DFT results

elementary step CH₃CCH* → CH₂CCH* + H* at the N/Ti-terminated (100) surface of TiN; harmonic transition-state theory on RPBE//rev-vdW-DF2; lg(k_rev/s⁻¹) at 300 °C, site-normalised, unit coverages: 3.9; log10 γ at 300 °C, γ = reaction probability per gas-surface collision: -14.4
CH₃CH(CH₃)CH₃_ads → CH₃CH(CH₂)CH₃_ads + H_ads on aluminum-terminated Al₃Ta(110); harmonic transition-state theory on RPBE//rev-vdW-DF2; lg(k_rev/s⁻¹) at 300 °C, site-normalised, unit coverages: 3.5; log10 γ at 300 °C, γ = reaction probability per gas-surface collision: -19.5